Calculated properties

Hf3NbCN3 (space group P4/mmm, No. 123) by DFT (PBEsol) → bulk modulus 286 GPa